Computed values

When Zr2ZnAl [I4/mmm] is calculated with r²SCAN, the Zr-site Vzz is 3.03 ×10²¹ V/m², the electric field gradient asymmetry η at the zirconium nucleus is 0.00, the size of the Zr NMR quadrupolar coupling CQ is 12.9 MHz, the max. NQR freq. (Zr) is 3.87 MHz, the Zn-site Vzz is -3.17 ×10²¹ V/m² and the electric field gradient asymmetry η at the zinc nucleus is 0.00.
When trigonal IrCu3Al6 [P3m1, no. 156] is calculated with r²SCAN, the second-order elastic constant C11 is 240 GPa, the second-order elastic constant C12 is 88.0 GPa, the second-order elastic constant C13 is 49.9 GPa, the second-order elastic constant C33 is 317 GPa, the second-order elastic constant C44 is 77.8 GPa and the second-order elastic constant C14 is 6.3 GPa.
When (S8)3(AsBr3) [R3m] is calculated with r2SCAN+rVV10, the dNN(S–S) is 2.05 Å and the minimum arsenic–bromine bond distance d_min is 2.37 Å.
When Ti3Nb2Ga2 [R-3m] is calculated with r²SCAN, the size of the Ga NMR quadrupolar coupling CQ is 8.83 MHz and the max. NQR freq. (Ga) is 4.42 MHz.
When monoclinic Pd7Cu2Zn2 [C2/m, no. 12] is calculated with r²SCAN, the size of the Zn NMR quadrupolar coupling CQ is 4.64 MHz and the max. NQR freq. (Zn) is 1.33 MHz.
When K3Sr2NpO6 [C2/m] is calculated with r2SCAN shifted to the HSE06 gap, the direct absorption edge (α = 1 μm⁻¹) is 3.29 eV, the calculated blueshift of the absorption onset from the bandgap is 0.18 eV, the direct absorption edge (α = 10 μm⁻¹) is 5.50 eV, the 589 nm absorption coefficient due to k-conserving transitions is 0.00 per μm and the limiting efficiency of a 0.5-micrometre-thick solar cell based on the direct absorption spectrum is 1.1 %.
When 6H-TlNiF3 is calculated with r2SCAN+U, the average QTAIM charge of Tl is 0.90 e, the average QTAIM charge of Ni is 1.48 e and the average QTAIM charge of F is -0.79 e.
We ran r²SCAN on tetragonal La2MnAgN [P4/mmm, no. 123] and found that its Im ε_inter at ħω = 3 eV is 7.5 and its Im ε_inter at ħω = 5 eV is 6.6.